DFT results

According to r2SCAN, orthorhombic Hf₂PtRh (Pmc2₁, No. 26) has a reflectance (450 nm) of 49 %, a reflectance (550 nm) of 47 %, a reflectance (633 nm) of 47 % and a reflectance (650 nm) of 47 %.